Computed values

formula & space group & system & lab value & theory & remark & result \\
\hline
orthorhombic Hg2ZnO3 & #36 & - & - & SevenNet-l3i5 (machine-learned potential) & - & average volume per atom 16.2 Å3/atom \\
tetragonal Ti2NbCu6Al3 & #123 & ε_biax = -1% in the (001) plane & - & HSE06 & - & net magnetic moment μ 0.19 μB/atom \\
Sc2O3 & R-3c & - & Sc2O3 (cubic, Ia-3): band gap 6.0 eV & HSE06 & - & calculated energy band gap 6.06 eV \\
tetragonal RhNi4 & #139 & +2% (001) biaxial strain, out-of-plane dimension fixed & - & PBEsol & - & density of electronic states g(E) within roughly 0.2 eV on either side of the Fermi level 1.676 states/eV per atom; spin polarization near the Fermi level -56.57 %; highest spin magnetic moment among all atomic sites 0.688 μB; orbital contribution to the magnetic moment of the most magnetic element 0.057 μB; E(ε) − E(0) 13.00 meV/atom; mean in-plane stress (negative in compression) 9.216 GPa \\
cubic SmPd3B & #221 & - & - & SevenNet-l3i5 (machine-learned potential) & - & polycrystalline shear modulus in the Voigt-Reuss-Hill approximation 10.04 GPa; E_VRH 29.38 GPa; C11 182.4 GPa; C12 109.5 GPa; C44 2.51 GPa; νH 0.463 \\
tetragonal Au2CdSiSe4 & #121 & - & - & r2SCAN & - & crystal density 6.968 g/cm^3; mean nearest-neighbor separation 2.430 angstrom; length of lattice vector a 5.888 angstrom; unit cell dimension c 11.69 angstrom; average nearest-neighbor distance at the 4-coordinate Au site 2.602 angstrom \\
monoclinic Ag2Sn2Te3 & #14 & - & - & PBEsol & - & average volume per atom 26.8 Å3/atom \\
trigonal NaHf2N3 & #164 & - & - & PBEsol & - & C33 213.0 GPa; C44 52.82 GPa; νH 0.237; isotropic aggregate VP 5.336 km/s; vt (polycrystal) 3.134 km/s; Debye temperature (elastic) 445.4 K \\
rhombohedral CrMoSi3C5 & #160 & - & - & vdW-DF2 & - & density of electronic states g(E) within roughly 0.2 eV on either side of the Fermi level 0.148 states/eV per atom; spin polarization near the Fermi level 6.47 %; highest spin magnetic moment among all atomic sites 2.077 μB \\
triclinic Ge4RuP4 & #1 & uniaxial strain ∥ [100]: -0.75% & - & MS2 & - & effective mass of electrons 0.26 m₀ \\
trigonal Ga5B3N7As & #156 & - & - & LDA & doubtful: it includes the strain energy of another functional's geometry & ΔHf -0.60 eV atom⁻¹ \\
Be5Fe & F-43m & -3% uniaxial strain along [001] & - & HSE06 & - & density of electronic states g(E) within roughly 0.2 eV on either side of the Fermi level 0.168 states/eV per atom; spin polarization near the Fermi level -43.66 %; highest spin magnetic moment among all atomic sites 2.500 μB \\